Computed values

## gas-phase dissociative ionization e⁻ + SiCl2(NHtBu) → SiCl(NHtBu)⁺ + Cl + 2 e⁻
ωB97M-V//ωB97X-D3(BJ) results
remark: not checked against measurements
reaction threshold energy from thermochemistry at 0 K: 11.08 eV

## hydroxylated monoclinic ZrO2 (-111) surface with a bridging OH density of 4.5 nm⁻², reaction C4H12NOSi* + H2 → C4H13NOSi + H* at a full inhibitor layer of bis(dimethylamino)dimethylsilane (bound by SiMe2(NMe2)2 + H* → SiC4H12N* + C2H7N; 2.3 per nm²), A = 1.33 nm², P = 10 Pa
transition-state theory on ωB97M-V//r2SCAN+rVV10 results
remark: r2SCAN+rVV10 missed its lab check on layers' densities and losses; a higher saddle may lie on the way; with estimated vibrations
Arrhenius activation energy for reaction from the adsorbed state (250 °C): 1.92 eV
common logarithm of the forward reaction rate coefficient (per second, from the adsorbed state) at 250 °C: -7.0
lg(k_rev/s⁻¹), T = 250 °C: 11.8
log10 of the reaction probability at 250 °C: -23.3

## gas-phase reaction CH3CHCCCH2 → CH2CCCCH2 + H2
CCSD(T)//PBE0-D3(BJ) results
remark: not checked against measurements
molar enthalpy of reaction at 298 K: 158.5 kJ/mol

## the reaction CH3CHCH* → CH2CHCH* + H* on Al/Rh-terminated RhAl(110)
harmonic transition-state theory on r2SCAN+rVV10//rev-vdW-DF2 results
remark: the same calculation in rev-vdW-DF2 missed its lab check on barriers
log₁₀ of the forward rate constant kf (s⁻¹) at 200 °C: 2.7
log₁₀ of the forward rate constant kf (s⁻¹) at 300 °C: 4.4
log₁₀ of the forward rate constant kf (s⁻¹) at 400 °C: 5.7
log10 kb (s⁻¹ per site, unit coverages) at 300 °C: 5.0